Calculated properties

formula, space group, case, functional, remark, result
stibnite Sb2S3, Pnma, interstitial Li, r²SCAN+rVV10, this charge state isn't settled, "distance from the Li atom to its nearest neighbour, S (charge -1) 2.31 Å"
substitutional defect As_Sn in an unsupported 1T-SnSe2 sheet one monolayer thick, -, -, rev-vdW-DF2, such values missed their lab check, transition level above valence band (+1/0) -0.24 eV; transition level below conduction band (+1/0) 0.95 eV; transition level relative to the vacuum level (+1/0) -6.41 eV; transition level above valence band (0/-1) 0.40 eV; transition level below conduction band (0/-1) 0.31 eV; transition level relative to the vacuum level (0/-1) -5.77 eV
antipolar orthorhombic ZrO2 (space group Pbca) in which lanthanum substitutes for 6.25% of the cations and chlorine for 3.12% of the anions, -, "unstressed, disorder represented by a single Zr30La2O62Cl2 quasirandom cell", r²SCAN+rVV10, not checked against measurements, shortest edge of the pseudocubic cell 5.096 Å; middle edge of the pseudocubic cell 5.151 Å; longest edge of the pseudocubic cell 5.326 Å
splitting of surface-bound CH3OH into surface-bound CH3O and H on the iridium (111) surface already carrying 1.9 ethylcyclopentadienyl ligands per square nanometer, -, 1.61 nm² of surface per periodic cell, harmonic transition-state theory on r²SCAN+rVV10//rev-vdW-DF2, the same calculation in rev-vdW-DF2 missed its lab check on clean surfaces' barriers, "log10 of the forward rate constant in s⁻¹ (200 °C) 6.9; log10 of the forward rate constant in s⁻¹ (300 °C) 7.7; log10 of the forward rate constant in s⁻¹ (400 °C) 8.3; log10 of the backward rate constant in s⁻¹ (300 °C, per site at unit coverages) 8.9"
amorphous gallium-zinc oxide (2:1 Ga:Zn), -, "O atom (bonded to 2 Ga and 1 Zn; 2.72 Å from the defect) at an O vacancy holding two H (charge +2; as one H on metal and a hydroxyl; the missing O was bonded to 2 Ga and 2 Zn; nearest metals Ga at 1.7 Å, Ga at 2.3 Å, Zn at 2.4 Å, Zn at 2.5 Å and Ga at 3.5 Å)", HSE06 on r²SCAN geometries, such values missed their lab check; a learned potential made the glass, quadrupole coupling C_Q of ¹⁷O 5.00 MHz
the aqueous cleavage of the Si-N bond of Si(NH2)3-NH2 (a cluster model of silicon nitride) by acid hydrolysis with H3O⁺, -, "6 further explicit waters, etchant at 1 mol/L, associative path", ωB97M-V/SMD//B3LYP-D4, this method missed its lab check; ωB97M-V's Si-N barriers are far below those from measured etch rates, "Gibbs energy barrier at 25 °C (largest rise from the reactants or any minimum reached first, even off the path) 38.8 kJ/mol; log10 of the Eyring rate per bond in s⁻¹ (25 °C, 1 mol/L of etchant) 6.0"
Zn–Te bond oxidation in Zn(OH)(H2O)2-TeH (ZnTe cluster model) by aqueous Br2, -, "1 M etchant, +3 explicit H2O, multi-step oxidation", PBE0-D3(BJ)/SMD//B3LYP-D4, this method missed its lab check; the vibrations don't confirm a saddle; includes the metal's uptake of water; the metal may hold too few waters, "Gibbs energy of the fourth transition state relative to the separated reactants (Zn-Br forms and Zn-Te breaks, 25 °C) -159.7 kJ/mol"
V_As+F near the interface of Al2O3 and Ga-terminated GaAs(001), -, "depth 1.7 Å in GaAs from interface 1, upper cation-terminated GaAs(001)/Al2O3 interface", HSE06 hybrid DFT, one site in one model; includes a wider rearrangement of the stack; its depth differs with its charge; this method missed its lab check, transition level above valence band of GaAs (+2/0) 0.23 eV; transition level above valence band of GaAs (0/-2) 1.12 eV
clean (0001) surface of cobalt, -, "C atom (bonded to O and W, and to 2 Co of the surface; one of 3 alike) of intact adsorbed W(CO)6, 1.19 nm⁻² coverage", r²SCAN ΔSCF on r²SCAN+rVV10 geometries, "its lab check passed, but had no case like this; at best metastable, as a reacted form is lower", "core-level C 1s binding energy (from the Fermi level, calibrated to one measured line) 285.59 eV"
gaseous SiH(OH), -, name: hydrido(hydroxo)silicon, binary-encounter-Bethe (BEB) theory on Hartree-Fock orbitals with an ωB97M-V threshold, this method missed its lab check, peak total electron-impact ionization cross section 5.58 Å²
a-HfO2 (6.7 F/nm²), -, "C atom (bonded to 3 H and Al; C-Al 1.94 Å) of intact adsorbed AlMe3, 0.84 nm⁻² coverage", r²SCAN on r²SCAN+rVV10 geometries, "one small patch, and a learned potential made the glass; the surface is metastable, as it has a lower form", "Bader charge of C (ground state) -0.75 e; Bader charge of C (with the core hole, counting its charge) -1.40 e; adsorbate's gain of Bader electrons with the core hole (which overstates the charge transfer) 0.11"
AlSc, "Pm-3m, cubic", "freestanding 0.47-nm-diameter nanowire oriented along the [100] direction, 3 atoms/cell, cell formula Al2Sc", RPBE on rescaled r²SCAN geometries, not checked against measurements; the relaxation wasn't fully converged, "excess energy over the bulk crystal (0 K, surplus atoms referred to Al metal) 1.456 eV/atom; excess energy per nominal surface area (0 K, surplus atoms referred to Al metal) 1.39 J/m²"
ZrF4 in amorphous form, -, "reaction Zr* + 4 F* + TMEDA(g) → Zr vacancy + ZrF4(TMEDA)(g) (TMEDA = tetramethylethylenediamine) at a top Zr atom (originally bonded to 6 F), simulation cell with a 1.39 nm² cross-section parallel to the surface", rev-vdW-DF2//r²SCAN+rVV10, not checked against measurements; one site of one small amorphous model, overall reaction energy per atom removed 0.63 eV
monoclinic (P21/c) ZrO2 with Ho on 18.8% of the cation sites and compensating vacancies on 4.69% of the O sites, -, "stress-free, one quasi-random Zr26Ho6O61 cell", HSE06 on r²SCAN+rVV10 geometries, not checked against measurements; the polar phase is strongly distorted; a more distorted form of the stress-free polar phase is lower; 4f levels left out, highest filled level relative to the polar Pca21 phase's (aligned at the anions) -0.08 eV; lowest empty level relative to the polar Pca21 phase's (aligned at the anions) 0.04 eV
B-O5Ta2, -, cobalt in an interstitial position, r²SCAN with HSE06 band edges, a lower state may be missing; such peaks were too low in GaN, emission peak if radiative (hole capture at charge +1) 2.28 eV
ordered Hf0.5Zr0.5O2, "Pc, monoclinic", "complex formed by the oxygen vacancy and hafnium-site strontium, polar orthorhombic phase, Hf and Zr in alternate (001) planes, charge -1, spin 1/2, on the O site with 2 Hf and 1 Zr at a mean 2.11 Å, about C1 symmetry, nucleus: Zr with 6 O at 2.03 to 2.24 Å, with the most spin", PBEsol on HSE06 geometries, the isotropic part lacks core polarization, axial ⁹¹Zr hyperfine coupling b (A∥ = a + 2b) -14.5 MHz